Compound & System & Functional & Remark & Distance from Co to its nearest atom [Å] \\
\hline
extra Co atom in densified amorphous SiO$_2$ & charge -1, mean over cells' lowest sites & r2SCAN meta-GGA & this method missed its lab check; the glass is a bond-switching model & 1.90 \\